Relaxed structures from a DFT study of As on Si's site next to interstitial Ni in Si (Fd-3m)

They can include metastable forms and reference structures, such as a clean host or a free molecule. Learned potentials proposed many of the starting structures, and made any amorphous part.

A periodic cell (AsNiSi215, net moment 1 μB), relaxed in HSE06:
217
Lattice="16.3327 0 0 0 0 16.3327 0 -16.3327 0" pbc="T T T"
Si 11.582 -15.655 0.668
Si 0.669 -15.638 0.693
Si 6.12 -15.649 0.682
Si 3.401 -12.928 0.681
Si 8.846 -12.927 0.682
Si 14.289 -12.911 0.689
Si 0.682 -10.209 0.68
Si 6.124 -10.211 0.681
Si 11.566 -10.207 0.684
Si 3.407 -7.49 0.679
Si 8.841 -7.49 0.686
Si 14.291 -7.494 0.682
Si 0.698 -4.778 0.67
Si 6.122 -4.764 0.68
Si 11.506 -4.82 0.743
Si 3.401 -2.038 0.681
Si 8.83 -2.035 0.684
Si 14.346 -1.997 0.763
Si 4.76 -14.289 2.043
Si 10.214 -14.289 2.036
Si 15.641 -14.28 2.049
Si 2.041 -11.568 2.042
Si 7.485 -11.57 2.043
Si 12.927 -11.56 2.049
Si 15.654 -8.851 2.044
Si 4.766 -8.849 2.042
Si 10.206 -8.847 2.044
Si 2.049 -6.132 2.042
Si 7.484 -6.122 2.041
Si 4.763 -3.4 2.041
Si 15.674 -3.439 2.045
Si 2.035 -0.677 2.038
Si 7.479 -0.674 2.047
Si 12.94 -6.139 2.055
Si 10.194 -3.379 2.055
Si 12.918 -0.667 2.069
Si 3.399 -15.652 3.402
Si 8.85 -15.648 3.4
Si 14.29 -15.642 3.418
Si 0.679 -12.925 3.406
Si 6.124 -12.93 3.403
Si 11.567 -12.927 3.403
Si 3.403 -10.208 3.403
Si 8.845 -10.209 3.405
Si 14.291 -10.206 3.408
Si 0.681 -7.487 3.402
Si 6.124 -7.486 3.403
Si 11.564 -7.49 3.409
Si 3.404 -4.764 3.401
Si 8.844 -4.766 3.405
Si 14.291 -4.769 3.41
Si 0.679 -2.04 3.399
Si 6.121 -2.04 3.405
Si 11.565 -2.035 3.42
Si 2.039 -14.291 4.764
Si 7.488 -14.289 4.762
Si 12.925 -14.282 4.772
Si 4.763 -11.569 4.764
Si 10.207 -11.57 4.764
Si 15.651 -11.566 4.768
Si 2.042 -8.848 4.764
Si 7.486 -8.846 4.764
Si 12.93 -8.849 4.769
Si 4.764 -6.125 4.764
Si 10.209 -6.122 4.766
Si 15.654 -6.13 4.766
Si 2.041 -3.404 4.761
Si 7.484 -3.399 4.766
Si 12.931 -3.403 4.768
Si 4.762 -0.679 4.764
Si 10.202 -0.674 4.771
Si 15.65 -0.682 4.764
Si 0.679 -15.653 6.125
Si 6.127 -15.652 6.123
Si 11.567 -15.649 6.129
Si 3.402 -12.93 6.124
Si 8.846 -12.93 6.126
Si 14.29 -12.926 6.129
Si 0.681 -10.207 6.127
Si 6.125 -10.208 6.125
Si 11.568 -10.211 6.126
Si 3.403 -7.486 6.125
Si 8.847 -7.486 6.125
Si 14.291 -7.487 6.126
Si 0.682 -4.765 6.123
Si 6.124 -4.764 6.126
Si 11.569 -4.764 6.128
Si 3.402 -2.042 6.123
Si 8.845 -2.04 6.128
Si 14.291 -2.04 6.127
Si 4.766 -14.29 7.483
Si 10.207 -14.289 7.49
Si 15.65 -14.291 7.486
Si 2.042 -11.569 7.485
Si 7.486 -11.569 7.486
Si 12.929 -11.568 7.488
Si 4.764 -8.847 7.486
Si 10.208 -8.849 7.484
Si 15.652 -8.845 7.487
Si 2.042 -6.125 7.485
Si 7.486 -6.125 7.486
Si 12.931 -6.127 7.484
Si 4.762 -3.402 7.487
Si 10.209 -3.4 7.487
Si 15.654 -3.404 7.483
Si 2.044 -0.68 7.483
Si 7.486 -0.679 7.488
Si 12.929 -0.679 7.487
Si 3.407 -15.652 8.843
Si 14.288 -15.651 8.849
Si 0.681 -12.931 8.845
Si 6.126 -12.93 8.847
Si 11.569 -12.928 8.849
Si 3.403 -10.208 8.847
Si 8.847 -10.208 8.847
Si 14.292 -10.208 8.844
Si 0.681 -7.485 8.847
Si 6.125 -7.486 8.847
Si 11.57 -7.49 8.842
Si 3.401 -4.764 8.848
Si 8.849 -4.764 8.845
Si 14.294 -4.768 8.84
Si 0.685 -2.043 8.841
Si 6.127 -2.042 8.847
Si 11.569 -2.038 8.849
Si 8.847 -15.652 8.851
Si 2.047 -14.29 10.203
Si 7.486 -14.291 10.211
Si 12.927 -14.289 10.212
Si 4.764 -11.569 10.208
Si 10.207 -11.568 10.209
Si 15.653 -11.567 10.203
Si 12.929 -8.851 10.204
Si 2.042 -8.846 10.208
Si 7.486 -8.848 10.208
Si 4.764 -6.125 10.208
Si 10.207 -6.132 10.201
Si 15.652 -6.124 10.208
Si 2.04 -3.402 10.21
Si 7.489 -3.404 10.209
Si 12.935 -3.406 10.197
Si 4.766 -0.68 10.206
Si 10.212 -0.677 10.214
Si 15.657 -0.682 10.197
Si 0.693 -15.662 11.557
Si 6.125 -15.653 11.57
Si 11.556 -15.638 11.581
Si 3.405 -12.931 11.569
Si 8.843 -12.925 11.571
Si 14.291 -12.923 11.562
Si 0.683 -10.211 11.567
Si 6.123 -10.207 11.569
Si 11.57 -10.209 11.568
Si 3.402 -7.485 11.568
Si 8.848 -7.487 11.568
Si 14.298 -7.495 11.561
Si 0.675 -4.763 11.575
Si 6.126 -4.765 11.568
Si 11.58 -4.778 11.551
Si 3.408 -2.043 11.565
Si 8.851 -2.04 11.571
Si 14.293 -2.04 11.55
Si 4.763 -14.291 12.933
Si 10.2 -14.28 12.942
Si 15.682 -14.275 12.901
Si 2.046 -11.567 12.929
Si 7.482 -11.566 12.931
Si 12.931 -11.567 12.929
Si 10.205 -8.851 12.929
Si 15.654 -8.852 12.928
Si 4.763 -8.845 12.93
Si 2.041 -6.124 12.93
Si 7.484 -6.13 12.928
Si 12.921 -6.148 12.915
Si 4.766 -3.404 12.928
Si 10.205 -3.439 12.908
Si 15.651 -3.383 12.931
Si 2.052 -0.682 12.925
Si 7.486 -0.682 12.932
Si 12.951 -0.664 12.893
Si 14.339 -4.834 14.243
Si 11.487 -1.997 14.236
Si 3.401 -15.651 14.294
Si 8.832 -15.642 14.292
Si 14.308 -15.579 14.275
Si 0.687 -12.923 14.291
Si 6.121 -12.926 14.292
Si 11.561 -12.911 14.294
Si 3.406 -10.208 14.29
Si 8.841 -10.206 14.292
Si 14.292 -10.21 14.29
Si 0.688 -7.495 14.285
Si 6.124 -7.487 14.291
Si 11.567 -7.494 14.291
Si 3.409 -4.768 14.288
Si 8.84 -4.769 14.291
Si 0.7 -2.04 14.289
Si 6.123 -2.04 14.291
Ni 13.4 -1.144 15.183
Si 10.195 -6.139 15.642
Si 2.053 -3.406 15.647
Si 15.689 -0.664 15.632
Si 2.038 -14.289 15.655
Si 7.478 -14.282 15.657
Si 12.93 -14.257 15.653
Si 4.761 -11.568 15.653
Si 10.201 -11.56 15.655
Si 15.653 -11.567 15.651
Si 2.046 -8.851 15.653
Si 12.929 -8.852 15.653
Si 7.481 -8.849 15.652
Si 4.766 -6.127 15.652
Si 15.667 -6.148 15.661
As 12.928 -3.471 15.654
Si 7.482 -3.403 15.651
Si 4.763 -0.679 15.653
Si 10.18 -0.667 15.664

A periodic cell (AsNiSi215, charge +1), relaxed in HSE06:
217
Lattice="16.3327 0 0 0 0 16.3327 0 -16.3327 0" pbc="T T T"
Si 11.58 -15.65 0.67
Si 0.67 -15.635 0.697
Si 6.12 -15.649 0.683
Si 3.401 -12.929 0.682
Si 8.847 -12.93 0.682
Si 14.291 -12.912 0.69
Si 0.682 -10.209 0.68
Si 6.126 -10.21 0.682
Si 11.565 -10.206 0.685
Si 3.408 -7.49 0.679
Si 8.841 -7.489 0.688
Si 14.29 -7.497 0.681
Si 0.703 -4.775 0.669
Si 6.121 -4.764 0.681
Si 11.509 -4.806 0.741
Si 3.404 -2.038 0.682
Si 8.825 -2.038 0.685
Si 14.349 -2.011 0.764
Si 4.761 -14.289 2.044
Si 10.21 -14.292 2.04
Si 2.042 -11.568 2.043
Si 7.486 -11.57 2.043
Si 12.927 -11.561 2.049
Si 15.655 -8.851 2.045
Si 4.766 -8.85 2.043
Si 10.205 -8.848 2.045
Si 2.051 -6.133 2.045
Si 7.481 -6.123 2.042
Si 4.763 -3.401 2.042
Si 2.039 -0.676 2.039
Si 7.476 -0.674 2.049
Si 15.643 -14.277 2.052
Si 12.944 -6.136 2.055
Si 10.189 -3.376 2.061
Si 15.682 -3.441 2.052
Si 12.917 -0.67 2.071
Si 3.401 -15.651 3.404
Si 8.847 -15.65 3.403
Si 14.294 -15.642 3.417
Si 0.682 -12.925 3.408
Si 6.124 -12.929 3.404
Si 11.568 -12.93 3.403
Si 3.404 -10.208 3.403
Si 8.845 -10.209 3.405
Si 14.291 -10.205 3.408
Si 0.683 -7.488 3.403
Si 6.124 -7.487 3.404
Si 11.562 -7.489 3.409
Si 3.405 -4.764 3.403
Si 8.84 -4.769 3.409
Si 14.292 -4.767 3.414
Si 0.685 -2.037 3.404
Si 6.121 -2.041 3.406
Si 11.565 -2.038 3.425
Si 2.041 -14.29 4.765
Si 7.486 -14.289 4.764
Si 12.926 -14.285 4.772
Si 4.764 -11.569 4.764
Si 10.206 -11.57 4.764
Si 15.652 -11.566 4.768
Si 2.044 -8.848 4.765
Si 7.485 -8.847 4.765
Si 12.931 -8.847 4.767
Si 4.764 -6.125 4.765
Si 10.207 -6.123 4.769
Si 15.657 -6.131 4.768
Si 2.044 -3.404 4.763
Si 7.482 -3.4 4.767
Si 12.932 -3.403 4.772
Si 4.762 -0.679 4.765
Si 10.2 -0.674 4.774
Si 15.653 -0.681 4.767
Si 0.682 -15.652 6.126
Si 6.126 -15.651 6.124
Si 11.567 -15.649 6.13
Si 3.404 -12.93 6.125
Si 8.846 -12.929 6.126
Si 14.292 -12.927 6.128
Si 0.682 -10.207 6.127
Si 6.125 -10.208 6.125
Si 11.568 -10.21 6.124
Si 3.404 -7.487 6.125
Si 8.846 -7.487 6.126
Si 14.292 -7.488 6.126
Si 0.684 -4.765 6.124
Si 6.124 -4.765 6.126
Si 11.569 -4.764 6.129
Si 3.404 -2.041 6.124
Si 8.844 -2.041 6.129
Si 14.293 -2.04 6.129
Si 4.767 -14.29 7.483
Si 10.206 -14.289 7.489
Si 15.652 -14.291 7.486
Si 2.043 -11.569 7.485
Si 7.485 -11.569 7.486
Si 12.929 -11.568 7.487
Si 4.764 -8.848 7.486
Si 10.207 -8.85 7.484
Si 15.654 -8.846 7.487
Si 2.044 -6.126 7.485
Si 7.485 -6.125 7.486
Si 12.931 -6.128 7.484
Si 4.763 -3.403 7.487
Si 10.208 -3.401 7.487
Si 15.656 -3.405 7.482
Si 2.046 -0.68 7.483
Si 7.485 -0.679 7.487
Si 12.93 -0.678 7.487
Si 3.408 -15.652 8.842
Si 8.846 -15.651 8.849
Si 14.29 -15.651 8.847
Si 0.682 -12.931 8.845
Si 6.125 -12.93 8.846
Si 11.568 -12.929 8.848
Si 3.404 -10.209 8.846
Si 8.847 -10.208 8.846
Si 14.293 -10.208 8.845
Si 0.684 -7.486 8.846
Si 6.125 -7.487 8.846
Si 11.57 -7.49 8.842
Si 3.402 -4.765 8.848
Si 8.847 -4.764 8.845
Si 14.296 -4.769 8.839
Si 0.687 -2.045 8.839
Si 6.126 -2.041 8.845
Si 11.568 -2.038 8.846
Si 2.049 -14.29 10.201
Si 7.485 -14.29 10.209
Si 12.928 -14.291 10.211
Si 4.765 -11.569 10.207
Si 10.207 -11.568 10.208
Si 15.655 -11.568 10.204
Si 12.929 -8.85 10.204
Si 2.044 -8.848 10.206
Si 7.485 -8.848 10.206
Si 4.765 -6.126 10.206
Si 10.205 -6.133 10.199
Si 15.654 -6.125 10.205
Si 2.042 -3.403 10.208
Si 7.486 -3.404 10.206
Si 12.935 -3.406 10.192
Si 4.767 -0.68 10.204
Si 10.211 -0.676 10.211
Si 15.661 -0.682 10.194
Si 11.581 -4.775 11.547
Si 14.296 -2.044 11.545
Si 0.696 -15.663 11.554
Si 6.124 -15.652 11.568
Si 11.553 -15.634 11.579
Si 3.405 -12.931 11.568
Si 8.842 -12.925 11.568
Si 14.292 -12.927 11.563
Si 0.684 -10.211 11.565
Si 6.123 -10.207 11.568
Si 11.57 -10.209 11.568
Si 3.404 -7.486 11.566
Si 8.847 -7.488 11.567
Si 14.3 -7.495 11.561
Si 0.679 -4.766 11.571
Si 6.126 -4.765 11.566
Si 3.411 -2.044 11.563
Si 8.846 -2.037 11.565
Si 4.764 -14.291 12.931
Si 10.198 -14.277 12.94
Si 15.684 -14.28 12.898
Si 2.046 -11.568 12.928
Si 7.482 -11.566 12.93
Si 12.932 -11.568 12.928
Si 10.205 -8.851 12.927
Si 15.655 -8.853 12.927
Si 4.763 -8.846 12.929
Si 2.045 -6.125 12.928
Si 7.482 -6.131 12.925
Si 12.919 -6.146 12.914
Si 4.767 -3.405 12.926
Si 10.197 -3.441 12.9
Si 15.657 -3.381 12.926
Si 2.056 -0.682 12.922
Si 7.483 -0.681 12.93
Si 12.95 -0.667 12.888
Si 14.336 -4.821 14.247
Si 11.486 -2.011 14.233
Si 3.403 -15.651 14.293
Si 8.832 -15.642 14.289
Si 14.307 -15.577 14.276
Si 0.687 -12.927 14.291
Si 6.122 -12.927 14.291
Si 11.56 -12.913 14.292
Si 3.405 -10.208 14.29
Si 8.842 -10.205 14.291
Si 14.293 -10.21 14.289
Si 0.689 -7.495 14.282
Si 6.124 -7.488 14.29
Si 11.569 -7.497 14.292
Si 3.411 -4.768 14.287
Si 8.835 -4.767 14.291
Si 0.705 -2.043 14.287
Si 6.121 -2.04 14.289
Ni 13.423 -1.181 15.16
Si 10.195 -6.136 15.639
Si 2.058 -3.405 15.647
Si 15.694 -0.666 15.633
Si 2.039 -14.291 15.654
Si 7.478 -14.285 15.657
Si 12.929 -14.257 15.654
Si 4.762 -11.568 15.653
Si 10.201 -11.561 15.656
Si 15.654 -11.568 15.651
Si 2.046 -8.85 15.653
Si 12.93 -8.855 15.653
Si 7.483 -8.847 15.651
Si 4.766 -6.128 15.651
Si 15.668 -6.146 15.663
As 12.927 -3.47 15.654
Si 7.478 -3.403 15.651
Si 4.763 -0.678 15.653
Si 10.179 -0.669 15.666
